[PET-MAD-S 1.6 (machine-learned potential)] Li4AgCl5 in R3m, rhombohedral, +1% uniaxial strain along [1-100]: E_strained − E_unstrained = 0.107 meV atom⁻¹, σ_uniaxial (tensile > 0) = 0.182 GPa
[LDA] Ga2S2Te in Cc, monoclinic, +3% uniaxial strain along [100], other dimensions held: E_strained − E_unstrained = 4.274 meV atom⁻¹, σ_uniaxial (tensile > 0) = 1.756 GPa
[r2SCAN] ordered Si0.5Sn0.5 in Imm2, orthorhombic, -4.5% uniaxial strain along [001], other dimensions held: E_strained − E_unstrained = 17.66 meV atom⁻¹, σ_uniaxial (tensile > 0) = -4.429 GPa
[HSE06] Fe4HfSi3 in P4/mmm, tetragonal, -3% biaxial strain in the (001) plane: E_strained − E_unstrained = 36.75 meV atom⁻¹, average in-plane stress (σxx + σyy)/2 (tensile > 0) = -18.06 GPa
[PBEsol] InGaZnO4 in R3m, rhombohedral, +4.5% shear strain between [0001] and [11-20]: E_strained − E_unstrained = 4.444 meV atom⁻¹, shear component of the stress tensor = 2.707 GPa
[PBEsol] LiScSn2O6 in R3, rhombohedral, -1.2% uniaxial strain along [0001]: E_strained − E_unstrained = 0.921 meV atom⁻¹, σ_uniaxial (tensile > 0) = -2.128 GPa
[r2SCAN-L] CaAl2O4 in P2_1/m, monoclinic, -1.2% uniaxial strain along [100]: E_strained − E_unstrained = 2.111 meV atom⁻¹, σ_uniaxial (tensile > 0) = -4.936 GPa
[r2SCAN] wurtzite-kesterite Cu2ZnSiS4, -1.2% biaxial strain in the (100) plane: E_strained − E_unstrained = 2.278 meV atom⁻¹, average in-plane stress (σxx + σyy)/2 (tensile > 0) = -1.716 GPa
[vdW-DF] CaF2 in Fm-3m, +1.12% shear strain between [001] and [110]: E_strained − E_unstrained = 0.170 meV atom⁻¹, shear component of the stress tensor = 0.320 GPa
[LDA] ordered Ta0.5Nb0.5SiC2 in P3m1, trigonal, -4.5% biaxial strain in the (10-10) plane: E_strained − E_unstrained = 71.02 meV atom⁻¹, average in-plane stress (σxx + σyy)/2 (tensile > 0) = -22.02 GPa
[HSE06] ordered Ga0.25In0.75As in P-3m1, trigonal, +1.5% shear strain between [1-100] and [0001]: E_strained − E_unstrained = 0.367 meV atom⁻¹, shear component of the stress tensor = 0.304 GPa
[SG4] TiGeO4 in I-4m2, tetragonal, -3.6% biaxial strain in the (110) plane, other dimensions held: E_strained − E_unstrained = 40.81 meV atom⁻¹, average in-plane stress (σxx + σyy)/2 (tensile > 0) = -17.18 GPa
[mBEEF] Sr2IrH5 in I4mm, tetragonal, +3.6% uniaxial strain along [001]: E_strained − E_unstrained = 4.547 meV atom⁻¹, σ_uniaxial (tensile > 0) = 3.057 GPa
[rVV10] TeSe2 in C2, +1.6% uniaxial strain along [010] (remark: doubtful: it relaxed to a cell whose proportions differ from the given one's by over 8%): E_strained − E_unstrained = 0.539 meV atom⁻¹, σ_uniaxial (tensile > 0) = 0.338 GPa
[r2SCAN] Rb2NaInF6 in I4/m, tetragonal, +3.6% biaxial strain in the (110) plane, other dimensions held (remark: doubtful): E_strained − E_unstrained = 12.24 meV atom⁻¹, average in-plane stress (σxx + σyy)/2 (tensile > 0) = 2.979 GPa
[r2SCAN] Hf3N4 in C2/m, monoclinic, -2.25% biaxial strain in the (001) plane, other dimensions held: E_strained − E_unstrained = 21.53 meV atom⁻¹, average in-plane stress (σxx + σyy)/2 (tensile > 0) = -12.28 GPa
[PET-MAD-S 1.6+D3(BJ) (machine-learned potential)] ZrSSe in P3m1, trigonal, +3% biaxial strain in the (0001) plane, other dimensions held: E_strained − E_unstrained = 20.36 meV atom⁻¹, average in-plane stress (σxx + σyy)/2 (tensile > 0) = 4.276 GPa
[LAK] ordered Mg0.5Zn0.5S0.5Se0.5 in Pmm2, orthorhombic, +1% biaxial strain in the (001) plane: E_strained − E_unstrained = 1.000 meV atom⁻¹, average in-plane stress (σxx + σyy)/2 (tensile > 0) = 0.780 GPa
[r2SCAN] CsYSnCl6 in P312, trigonal, -2.25% biaxial strain in the (0001) plane: E_strained − E_unstrained = 2.963 meV atom⁻¹, average in-plane stress (σxx + σyy)/2 (tensile > 0) = -0.558 GPa
[r2SCAN] orthorhombic LaGaO3, +2.4% shear strain between [100] and [010]: E_strained − E_unstrained = 2.076 meV atom⁻¹, shear component of the stress tensor = 1.969 GPa
[MACE-MPA-0 (machine-learned potential)] ordered In0.2Ga0.8P in R3m, rhombohedral, -1% uniaxial strain along [0001]: E_strained − E_unstrained = 0.841 meV atom⁻¹, σ_uniaxial (tensile > 0) = -1.221 GPa
[PBEsol] Na2TlNbO4 in I-42m, tetragonal, -3% biaxial strain in the (001) plane: E_strained − E_unstrained = 4.584 meV atom⁻¹, average in-plane stress (σxx + σyy)/2 (tensile > 0) = -1.250 GPa
[SCAN+rVV10] Cs2TlCl3 in Immm, orthorhombic, +1.5% biaxial strain in the (001) plane: E_strained − E_unstrained = 1.231 meV atom⁻¹, average in-plane stress (σxx + σyy)/2 (tensile > 0) = 0.375 GPa
[MACE-MPA-0 (machine-learned potential)] MgZnCuInS4 in I-4, tetragonal, +6.75% shear strain between [001] and [110]: E_strained − E_unstrained = 11.10 meV atom⁻¹, shear component of the stress tensor = 2.416 GPa
[PET-OMat-S (machine-learned potential)] InGaPSb in R3m, +3.6% uniaxial strain along [0001]: E_strained − E_unstrained = 9.180 meV atom⁻¹, σ_uniaxial (tensile > 0) = 2.857 GPa
[PET-OMat-S (machine-learned potential)] Hf2ZrIr6Pt3 in C2/m, +1.5% biaxial strain in the (001) plane, other dimensions held: E_strained − E_unstrained = 13.20 meV atom⁻¹, average in-plane stress (σxx + σyy)/2 (tensile > 0) = 8.593 GPa
[HSE06] ordered GaP0.6Sb0.4 in R3m, rhombohedral, +3% biaxial strain in the (11-20) plane, other dimensions held: E_strained − E_unstrained = 22.16 meV atom⁻¹, average in-plane stress (σxx + σyy)/2 (tensile > 0) = 4.608 GPa
[GFN1-xTB (tight binding)] GeSi2 in I4_1/amd, tetragonal, +0.8% biaxial strain in the (001) plane: E_strained − E_unstrained = 1.050 meV atom⁻¹, average in-plane stress (σxx + σyy)/2 (tensile > 0) = 0.914 GPa
[PBEsol] anduoite (RuAs2), +3% uniaxial strain along [001]: E_strained − E_unstrained = 10.19 meV atom⁻¹, σ_uniaxial (tensile > 0) = 6.445 GPa
[SevenNet-l3i5+D3(BJ) (machine-learned potential)] 1T-PtS2 in P-3m1, +3% biaxial strain in the (10-10) plane, other dimensions held: E_strained − E_unstrained = 14.54 meV atom⁻¹, average in-plane stress (σxx + σyy)/2 (tensile > 0) = 3.940 GPa
[r2SCAN+D3(BJ)] β-MoSi2 in P6222, +3.6% shear strain between [1-100] and [0001]: E_strained − E_unstrained = 8.565 meV atom⁻¹, shear component of the stress tensor = 5.816 GPa
[PBEsol] BaP3 in C2/m, monoclinic, +2% biaxial strain in the (100) plane: E_strained − E_unstrained = 5.014 meV atom⁻¹, average in-plane stress (σxx + σyy)/2 (tensile > 0) = 1.675 GPa